Computed values

hexagonal Ba1 O1 Te1 Zn1 (space group P6₃mc) | TASK | TASK-calculated energy separation between the lowest direct gap and the fundamental gap 0.00 eV
chalcopyrite LiInTe2 (space group I-42d) | TASK | TASK-calculated energy separation between the lowest direct gap and the fundamental gap 0.00 eV